Simulation summary

tetragonal HfTiPt9In (No. 139), at 8 GPa | r²SCAN | mean density of states in a window of roughly ±0.4 eV centred on EF: 0.374 states/eV per atom
triclinic HfZr3Si8 (No. 2) | BEEF-vdW | mean density of states in a window of roughly ±0.4 eV centred on EF: 0.277 states/eV per atom
orthorhombic Cr3CP (No. 63), spins ferromagnetic | GGA-PBEsol | mean density of states in a window of roughly ±0.4 eV centred on EF: 1.014 states/eV per atom | spin polarisation of the electronic states near the Fermi level: -0.38 % | maximum local spin moment: 0.241 Bohr magnetons
monoclinic Y6As2SbBi3 (No. 12), -4.5% uniaxial strain along [100], other dimensions held | GGA-PBEsol | mean density of states in a window of roughly ±0.4 eV centred on EF: 0.185 states/eV per atom | elastic strain energy: 32.77 meV atom⁻¹ | uniaxial stress (tension positive): -9.009 GPa